First-principles data

- orthorhombic K2Na(O2)2 (Ibam): HSE magnitude of the largest O magnetic moment within atomic spheres 0.20 Bohr magnetons
- tetragonal AgCuF3 (I4/mmm): HSE magnitude of the largest Cu magnetic moment within atomic spheres 0.81 Bohr magnetons